formula  space group  system  theory  remark  calculated bandgap [eV]  experimental value
ordered Si₀.₅Ge₀.₅O₂  P2₁, No. 4  (100) surface plane, 4.4 Å film  HSEsol  -  6.15  -
B20 manganese monosilicide  -  (001) surface plane, 4.5 Å film  BLYP  -  0.00  bulk MnSi (P213): band gap = 0 eV (a metal, no gap)
BaGeO3  P212121  -  DFT-PBEsol  -  3.66  -
YScO₃  R3c, No. 161  -  SCAN  -  5.25  YScO3 (amorphous): band gap = 6.0 eV (film)
InLuO₃  C2/m, No. 12  (100) surface plane, 17.5 Å film  PBE+D4  -  1.91  -
SnHfZrPb₃O₉  Cm, No. 8  -  B3LYP  -  4.65  -
PdPt3  Pm-3m  (111) surface, 11.4 Å film  DFT-PBEsol  -  0.00  -
K4SnSiO6  P21/m  -  HSE06@PBE  -  4.40  -
Al₂CuMg  -  (001)-oriented film, about 14 Å thick  DFT-PBEsol  -  0.00  -
WS2  -  sheet  DFT-r2SCAN  -  0.00  -
ordered ZrSTe₀.₃₇₅Se₀.₆₂₅  -  two-dimensional structure  DFT-HSE06  -  0.69  -
HFeSe2  Pnma  (100) surface, 11.9 Å film  DFT-PBEsol  doubtful  0.00  -
ordered Mg₀.₂₅Zn₀.₅Cd₀.₂₅O  Pm, No. 6  -  GW (G0W0@PBE)  -  1.95  -
Ba3SrNb2O9  P-3m1  -  HSE06@PBE  -  4.87  -
ordered Sn₀.₂₅Si₀.₇₅  Cm, No. 8  -  DFT (LDA)  -  0.17  -
gold monoselenide  -  (010)-oriented film, about 8 Å thick, with Ag for the outermost Au  HSEsol  -  0.63  -
ordered Si₀.₅Ge₀.₅  C2/m, No. 12  -  DFT (LDA)  -  0.41  Si0.5Ge0.5 (alloy, amorphous): optical gap = 1.45 eV (film, hydrogenated a-Si,Ge:H, about 50 at.% Ge, glow discharge, Tauc plot)
AlBNP  P3m1, No. 156  (11-20) surface plane, 6.3 Å film  HSE06@PBE  -  2.72  -
rutile (titanium dioxide)  -  -  HSEsol  -  3.34  band gap = 3.05 eV (rutile, 298 K)
AgLi₂Br₃  C2/m, No. 12  (010) surface plane, 12.0 Å film  PBE0@PBE  -  4.69  -
ordered BiSbS₁.₅TeSe₀.₅  Cm, No. 8  two-dimensional structure, 1 layer  PBE+D3(BJ)  -  0.78  -
AuHf₂  -  (001)-oriented film, about 12 Å thick  DFT-r2SCAN  -  0.00  -
InAu  P4/mmm, No. 123  (110) surface plane, 7.8 Å film  DFT-PBEsol  -  0.00  bulk InAu (phase not stated): band gap = 0 eV (a metal, no gap)
CdZn2Se3  P3m1  -  HSE06@PBE  -  1.55  -